Simulation summary

DFT-PBEsol predicts that the (100) facet of LaNiRhSi₂ (space group I-4m2, tetragonal) (8.1 Å film) has a surface energy of 1.52 J/m^2.
DFT-PBEsol gives In2Ga2BNP4 (space group Cm) a ΔE_mix vs. Cm Ga₄BNP₄ and Cm In₄BNP₄ of 32.81 meV per atom.
DFT (LDA) predicts that SiGe17C2 (space group Pm) (far pair) has a D(E) averaged from about 0.4 eV below to about 0.4 eV above EF of 0.085 states/eV per atom.
revTPSS predicts that a 2D slab of BiS₃Sb₃Te₃ (space group Pm, monoclinic) (2 layers) (remark: doubtful) has a valence band maximum below the vacuum level of 4.91 eV.
PET-OMat-S (machine-learned potential) gives Al substituting for B in RuB2 (space group Pmmn) (1 in 16) a substitutional energy of 1.90 eV.
r2SCAN+rVV10 gives the Co_Au defect (site 2 of 4) in AgAu₉In₂ (space group P4/mmm, tetragonal) (1 in 18) a D(E) averaged from about 0.4 eV below to about 0.4 eV above EF of 0.311 states/eV per atom, a near-EF spin polarization of -5.65 %, a total magnetic moment per cell of 1.938 μB and a maximum local spin moment of 1.963 μB.
r2SCAN+rVV10 predicts that N substituting for O (next to 2 Nb and 1 V) in VNbO4 (space group P2/c) (1 in 16) has a theoretical gap between the highest occupied and lowest unoccupied levels of 0.491 eV.
PET-OMat-S+D3(BJ) (machine-learned potential) gives the Al_Sn defect (next to 6 S) in S₃SeSn₂ (space group P3m1, trigonal) (1 in 8) a substitutional energy of -0.67 eV.
rVV10 gives a 2D slab of ClErH (space group R-3m, rhombohedral) (1 layer) a work function of 4.52 eV.
DFT-PBEsol predicts that the (001) surface of LiBa2AlS4 (space group P21/m) (15.6 Å film) has a CBM depth below vacuum of 1.85 eV.
r2SCAN+SOC gives the (001) facet of BiPtS (space group P2₁3, cubic) (6.3 Å film) a theoretical minimum vertical band gap of 0.414 eV.
r2SCAN+rVV10 gives the (010) facet of CuGaZr (space group Pnma, orthorhombic) (6.2 Å film) a work function of 4.46 eV.
AM05 gives the Cd_Pd defect (next to 7 Ge and 1 Pd) in Ge₄Pd₃ (space group R-3m, rhombohedral) (1 in 12) (remark: doubtful: it includes the strain energy of another functional's geometry) a substitutional energy of 1.76 eV.
r2SCANh predicts that the V_Al× defect (site 1 of 3) in Al₃Ga₂In₂N₇ (space group R3m, rhombohedral) (42-atom cell) has a theoretical widest band gap in the vicinity of the Fermi level of 0.446 eV, a theoretical gap between the highest occupied and lowest unoccupied levels of 0.446 eV, a total magnetic moment per cell of 3 μB and a maximum local spin moment of 0.608 μB.
hybrid DFT (HSE06) gives the As_S× defect in a sheet of AsSSi (36-atom cell) (remark: doubtful) a valence band maximum below the vacuum level of 6.06 eV.
Experimentally, ZrSi2 (Cmcm) has a work function of 3.95 eV. HSE12s gives the (100) surface of ZrSi2 (space group Cmcm) (7.3 Å film) a work function of 4.54 eV.
r2SCAN+rVV10 predicts that Ir substituting for Ga in zinc-blende GaN (space group F-43m) (1 in 16) has a total magnetic moment per cell of 2 μB and a maximum local spin moment of 0.894 μB.
DFT-PBEsol predicts that a vanadium-for-zirconium substitution (site 1 of 2) in B₂Co₃Zr (space group R-3m, rhombohedral) (1 in 6) has a D(E) averaged from about 0.4 eV below to about 0.4 eV above EF of 0.562 states/eV per atom, a near-EF spin polarization of -1.35 %, a total magnetic moment per cell of 0.779 μB and a maximum local spin moment of 0.771 μB.
DFT (LDA) gives the Zn_Ag defect (3-fold site) in Ag₂BiO₃ (space group Pnn2, orthorhombic) (1 in 8) (remark: doubtful: it includes the strain energy of another functional's geometry) a substitutional energy of -2.29 eV.
DFT-PBEsol gives the Sb_V defect in B2 RuV (1 in 16) a D(E) averaged from about 0.4 eV below to about 0.4 eV above EF of 1.427 states/eV per atom, a near-EF spin polarization of 23.94 %, a total magnetic moment per cell of 8.143 μB and a maximum local spin moment of 0.644 μB.
r2SCAN+D3(BJ)-ATM+SOC gives the (001) facet of AgCu₃ (space group Imma, orthorhombic) (14.8 Å film) (remark: doubtful) a D(E) averaged from about 0.2 eV below to about 0.2 eV above EF of 0.287 states/eV per atom.
DFT (r2SCAN) gives the (001) facet of Au₂PdTi (space group Pmmn, orthorhombic) (9.9 Å film) an average nearest-neighbor distance of 2.726 Å, a distance between the top and bottom atomic planes of the slab of 8.239 Å and a shortest interatomic distance of 2.701 Å.
BLYP predicts that the As_S defect (site 4 of 4) in weissbergite (S₂SbTl) (space group P-1, triclinic) (1 in 16) (remark: doubtful) has a total magnetic moment per cell of 0.001 μB and a maximum local spin moment of 0.000 μB.
hybrid DFT (HSE06) gives GaIn₃N₆Sc₂ (space group Cm, monoclinic) a theoretical widest band gap in the vicinity of the Fermi level of 2.152 eV and a theoretical gap between the highest occupied and lowest unoccupied levels of 2.152 eV.